First-principles data

Compound; Symmetry; System; Functional; Remark; Result
GaN (10-10) surface, NH2:Ga = 1:1 and H:N = 1:1 in the top layer, NH2 on Ga and H on N; -; reaction NH2* + H2S → SH* + NH3 (surface group's replacement), 0.99 nm² cell; r2SCAN+rVV10; the saddle covers only a later part of the step; "zero-point correction to the activation barrier (from the start of the path) 0.02 eV; zero-point correction to the transition-state energy (relative to the separated reactants) 0.17 eV"
reaction Ru(acac)(CO)* → Ru(acac)* + CO* on Ru/Si-terminated CsCl-type RuSi(110); -; acac: acetylacetonate; rev-vdW-DF2; -; "Ru-C distance in the transition state (breaking bond) 2.28 Å; magnitude of the transition state's imaginary frequency (rigid slab) 53 cm-1; net Bader charge on the adsorbate in the transition state -0.65 e; zero-point correction to the forward barrier -0.01 eV"
gaseous SbH2⁺; -; cation of: antimony dihydride; ωB97M-V//ωB97X-D3(BJ); -; ground-state spin multiplicity 1
ScPdSn; P-62c; r2SCAN structure; PBEsol + Boltzmann transport with a constant mean free path; "the same calculation in r2SCAN missed its lab check; so anisotropic that a polycrystal's value can lie far from the mean"; "apparent carrier density from the size of the mean Hall coefficient at 295 K 1.66 ×10²² cm⁻³; Hall mobility at 295 K per nm of mean free path 0.941 cm²/(V s)"